DFT results

We ran r2SCAN+U on FeBiSr₂O₆ (P2₁/c, #14) and found that its quadrupole coupling size (Bi) is 22.6 MHz, its highest NQR line (Bi) is 3.74 MHz, its field gradient Vzz (Fe) is 0.27 ×10²¹ V/m² and its field gradient's asymmetry (Fe) is 0.44.